Simulation summary

- tetragonal La₂Rh₄SnAs₃ (lanthanum rhodium tin arsenide) in P-4m2, no. 115, 119Sn Mössbauer effect: r2SCAN Sn isomer shift δ (vs. CaSnO₃ or SnO₂) 1.84 mm/s, Sn quadrupole splitting 1.53 mm/s, EFG Vzz (Sn) -18.4 ×10²¹ V/m², asymmetry parameter η of the Sn EFG tensor 0.00